Simulation summary

amorphous InGaZnO4 cooled from the melt at 270 K/ps, Zn atom (bonded to 4 O at 1.89 to 1.99 Å), pristine, quenched model 2 / r²SCAN (remark: such values missed their lab check; a learned potential made the glass) / zinc-67 quadrupolar coupling C_Q 20.5 MHz / asymmetry parameter η of the electric field gradient tensor 0.13